First-principles data

crystal & symmetry & theory & bulk modulus [GPa] \\
\hline
TiGeN2O & Cc & PBEsol & 83 \\
CoNiSn4 & P4/mmm & PBEsol & 102 \\
LuSc2Ga2N5 & R-3m & PBEsol & 210 \\
NaAuBaTe2 & P2/c & PBEsol & 24 \\